At the r²SCAN+rVV10 level, MeOH adsorbed on hydroxylated α-Al2O3(0001), with 5.1 terminal OH and 5.1 bridging OH per nm² (not dissociated, surface concentration 0.73E14 cm-2) (remark: a bond of the surface opens) shows a shortest adsorbate–surface O–Al distance of 1.97 Å, a closest H···O hydrogen-bonding contact from adsorbate O-H to the acceptor O of 1.96 Å, a largest Δd(C-O) on adsorption of 0.027 Å, a largest Δd(O-H) on adsorption of 0.027 Å and a largest Δd(C-H) on adsorption of -0.009 Å.